Calculations on SnGeSe4 (P21/c) (+0.8% uniaxial strain along [010]) with PET-OMat-S (machine-learned potential) yield a strain energy of 0.176 meV per atom and an applied uniaxial stress (σ > 0 for tension) of 0.267 GPa. With GW (G0W0 from PBE), we obtain for LiAgB<sub>2</sub>H<sub>8</sub> (P3m1, no. 156) a calculated lowest direct bandgap of 5.500 eV. With r2SCAN, we obtain for hexagonal La<sub>2</sub>O<sub>3</sub> (-1.6% isotropic strain within the (0001) plane) (remark: doubtful) a reciprocal of the direction-averaged inverse hole effective mass of 1.383 m_e. Calculations on RbSrLaWO6 (F-43m) with LDA yield an E<sub>form</sub> of -2.94 eV atom⁻¹. With PET-OMat-S (machine-learned potential), we obtain for BiRuO3 (R3c) a lowest zone-centre optic mode frequency (negative when imaginary) of 80.77 cm⁻¹. Calculations on θ-Ni<sub>2</sub>Si with PBEsol yield an a of 3.870 Å, a unit-cell parameter c of 4.916 Å, a density of 7.575 g/cm^3 and a mean nearest-neighbour (NN) spacing of 2.309 Å. Measurements on it find a = 3.805, c = 4.89 Å (Ni2In type, high-temperature θ form) and a density of 7.88 g/cm³ (θ, hexagonal, X-ray). With SevenNet-l3i5 (machine-learned potential), we obtain for RuPd<sub>2</sub>Ni<sub>3</sub>Si<sub>3</sub> (Amm2, no. 38) a VRH shear modulus G of 54.60 GPa and a Young's modulus (Voigt–Reuss–Hill average) of 150.1 GPa. With SevenNet-0 (machine-learned potential), we obtain for BaSrRu2O6 (Amm2) (+1% uniaxial strain along [100]) a strain energy of 0.661 meV per atom and an applied uniaxial stress (σ > 0 for tension) of 1.584 GPa. Calculations on LaSc2BO6 (R32) (on the lattice of LaIn2BO6) with PBE yield a mean nearest-neighbour (NN) spacing of 1.822 Å and a ⟨d<sub>NN</sub>⟩ (Sc site, 6-fold coordination) of 2.234 Å. With PBE+rVV10L, we obtain for Co<sub>2</sub>Si (P-62m, no. 189) (under 5 GPa pressure) a magnetic moment of 0.53 Bohr magnetons per atom. With PBEsol, we obtain for ordered ZnS<sub>0.75</sub>Se<sub>0.25</sub> (P3m1, no. 156) an incompressibility of 74 GPa. With rSCAN, we obtain for Ag<sub>2</sub>Cu<sub>2</sub>Al (R3m, no. 160) (+3.6% axial strain along [0001] at fixed cross-section) (remark: doubtful: the k-mesh, or the interpolation on it, may be too coarse) a density of states within about 0.2 eV of the Fermi energy of 0.273 states/eV per atom.